Computed values

Within r²SCAN, Fr2LiGaF6 (space group #164) is found to have a calculated least direct gap of 7.02 eV, a calculated band gap with spin-orbit coupling of 6.75 eV and a calculated least direct gap with spin-orbit coupling of 6.75 eV.
CeAgAl3 (space group I4mm) was studied in r²SCAN, where its field gradient Vzz (Ag) equals -1.08 ×10²¹ V/m² and its field gradient's asymmetry (Ag) equals 0.05.
Within r²SCAN+U shifted to the HSE06 gap, BaFe2(PO4)2 (space group #1) is found to have an onset of direct absorption at 1 per μm of 3.73 eV, a calculated onset above band gap of 0.08 eV, an onset of direct absorption at 10 per μm of 4.39 eV, a direct absorption at 589 nm of 0.00 per μm and an efficiency of an ideal solar cell 0.5 μm thick by direct absorption of 0.6 %.
AuInGa (space group #216) was studied in r²SCAN, where its volume equals 21 Å³/atom.
Within r²SCAN, Ca2Pt4Zn3Ge (space group #115) is found to have a width of hyperbolic range of 0.00 eV and a mean interband ε2 from 800 to 2500 nm of 41.
In5Sn2Bi (space group #55) was studied in r²SCAN, where its volume equals 29 Å³/atom.
Within r²SCAN, La6Ni2Pd (space group #71) is found to have a mean Bader charge (La) of 0.80 e, a mean Bader charge (Ni) of -1.43 e and a mean Bader charge (Pd) of -1.93 e.
Ba3As2O (space group Pbam) was studied in r²SCAN+rVV10 shifted to the HSE06 gap, where its calculated onset above band gap equals 0.38 eV, its onset of direct absorption at 10 per μm equals 2.51 eV, its direct absorption at 589 nm equals 7.0 per μm and its efficiency of an ideal solar cell 0.5 μm thick by direct absorption equals 22.2 %.
SrSi7N10 (space group #7) was studied in r²SCAN, where its elastic constant (C11) equals 306 GPa, its elastic constant (C12) equals 130 GPa, its elastic constant (C13) equals 82.4 GPa, its elastic constant (C22) equals 297 GPa, its elastic constant (C23) equals 67.6 GPa and its elastic constant (C33) equals 335 GPa.
Within r²SCAN+rVV10, Y3InTe (space group #11) is found to have a mean Bader basin volume (Y) of 20.7 Å³, a mean Bader basin volume (In) of 43.4 Å³ and a mean Bader basin volume (Te) of 41.7 Å³.
Sr3IrGa3 (space group C2/m) was studied in r²SCAN, where its plasma frequency equals 2.61 eV, its rms Fermi velocity equals 2.97 ×10⁵ m/s, its resistivity times mean free path equals 24.6 ×10⁻¹⁶ Ω m², its lowest plasma frequency equals 1.27 eV, its highest plasma frequency equals 3.68 eV and its resistivity times mean free path along best axis equals 13.1 ×10⁻¹⁶ Ω m².
Within r²SCAN, CsCdAlF6 (space group Imma) is found to have a mean Bader charge (Cs) of 0.94 e, a mean Bader charge (Cd) of 1.52 e, a mean Bader charge (Al) of 2.64 e and a mean Bader charge (F) of -0.85 e.